We ran r2SCAN meta-GGA on In$_{4}$NAs$_{3}$ (space group No. 38) (-1.5% biaxial strain parallel to (001)) and found that its volume is 24.5 Å^3/atom.
We ran RPA@r²SCAN on LiMoOsGa (space group F-43m) and found that its ΔH$_{f}$ is -0.19 eV atom⁻¹.